Computed values

Compound	Symmetry	Case	Method	Remark	Result
monoclinic hafnium dioxide	#14	O vacancy, on the O site with 3 Hf neighbours at a mean 2.08 Å, net spin 1 μB at charge +1 and 0 μB at charge 0, in a metastable form at charge 0	HSE06	the host also self-traps holes; such energies were too low in their lab check	vertical photoluminescence energy for hole capture at charge 0 3.04 eV; optical ionization energy (vertical) for hole detrapping from charge +1 5.12 eV
β-trisilicon tetranitride	-	Bi replacing Si, net spin 1 μB at charge 0 and 0 μB at charge -1, in a metastable form at charge 0	HISS	it has rearranged away from the named sites; one charge is never the lowest (negative U); such values missed their lab check	vertical PL energy, conduction band electron captured by the defect at q = 0 3.30 eV; optical ionization energy (vertical) for electron detrapping from charge -1 5.33 eV; vertical photoluminescence energy for hole capture at charge -1 1.29 eV; optical ionization energy (vertical) for hole detrapping from charge 0 3.33 eV
4H-carborundum	#186	Pd replacing Si, on the hexagonal site of Si, net spin 2 μB at charge 0 and 3 μB at charge -1	HSE06	such energies were too low in their lab check	vertical PL energy, conduction band electron captured by the defect at q = 0 1.35 eV; optical ionization energy (vertical) for electron detrapping from charge -1 1.92 eV; vertical photoluminescence energy for hole capture at charge -1 1.22 eV; optical ionization energy (vertical) for hole detrapping from charge 0 1.79 eV
C	Fd-3m	Ni on C's site, net spin 3 μB at charge -1 and 2 μB at charge -2	DD-r2SCAN	such values missed their lab check	vertical PL energy, conduction band electron captured by the defect at q = -1 0.55 eV; optical ionization energy (vertical) for electron detrapping from charge -2 0.96 eV; vertical photoluminescence energy for hole capture at charge -2 4.63 eV; optical ionization energy (vertical) for hole detrapping from charge -1 5.04 eV
zinc-blende SiGe	#216	Fe interstitial, an ordered alloy, net spin 3 μB at charge +1 and 2 μB at charge 0	r2SCAN	such energies were too low in their lab check	vertical PL energy, conduction band electron captured by the defect at q = +1 0.55 eV; optical ionization energy (vertical) for electron detrapping from charge 0 0.74 eV; optical ionization energy (vertical) for hole detrapping from charge +1 0.22 eV
α-gallium(III) nitride	-	defect pair of a Ga vacancy and B replacing Ga, net spin 1 μB at charge -2 and 0 μB at charge -3	DD-r2SCAN	such values missed their lab check	vertical PL energy, conduction band electron captured by the defect at q = -2 0.34 eV; optical ionization energy (vertical) for electron detrapping from charge -3 1.81 eV; vertical photoluminescence energy for hole capture at charge -3 1.88 eV; optical ionization energy (vertical) for hole detrapping from charge -2 3.35 eV
CuAu-I ordered InGaAs₂	-	In vacancy, net spin 1 μB at charge 0 and 2 μB at charge -1	HSE06	a lower electronic state was found; such energies were too low in their lab check	vertical PL energy, conduction band electron captured by the defect at q = 0 0.22 eV; optical ionization energy (vertical) for hole detrapping from charge 0 0.41 eV
monoclinic ZrO2	P21/c	Al on Zr's site, net spin 2 μB at charge +1 and 1 μB at charge 0	r2SCAN	the same atoms are lower as another defect; such energies were too low in their lab check	vertical PL energy, conduction band electron captured by the defect at q = +1 3.38 eV
alpha-Al2O3	R-3c	interstitial Ru, net spin 1 μB at charge -1 and 0 μB at charge -2	HISS	one charge is never the lowest (negative U); such values missed their lab check	vertical PL energy, conduction band electron captured by the defect at q = -1 0.26 eV; optical ionization energy (vertical) for electron detrapping from charge -2 3.99 eV; vertical photoluminescence energy for hole capture at charge -2 5.45 eV; optical ionization energy (vertical) for hole detrapping from charge -1 9.18 eV
beta-Ga2O3	C2/m	Te on O's site, on the O site with 3 Ga neighbours at a mean 1.91 Å, net spin 1 μB at charge +1 and 0 μB at charge 0	DD-r2SCAN	one charge is never the lowest (negative U); the host also self-traps holes; such values missed their lab check	vertical photoluminescence energy for hole capture at charge 0 1.75 eV; optical ionization energy (vertical) for hole detrapping from charge +1 3.87 eV
diamond cubic elemental silicon	-	Zr interstitial, net spin 3 μB at charge +1 and 2 μB at charge 0	HSE06	the spin is unsure; such energies were too low in their lab check	vertical PL energy, conduction band electron captured by the defect at q = +1 0.22 eV; optical ionization energy (vertical) for electron detrapping from charge 0 0.34 eV; vertical photoluminescence energy for hole capture at charge 0 0.80 eV; optical ionization energy (vertical) for hole detrapping from charge +1 0.92 eV
wurtzite zinc(II) oxide	-	Ag replacing Zn, net spin 1 μB at charge 0 and 0 μB at charge -1	DD-r2SCAN	such values missed their lab check	vertical PL energy, conduction band electron captured by the defect at q = 0 1.01 eV; optical ionization energy (vertical) for electron detrapping from charge -1 2.58 eV; vertical photoluminescence energy for hole capture at charge -1 0.77 eV; optical ionization energy (vertical) for hole detrapping from charge 0 2.34 eV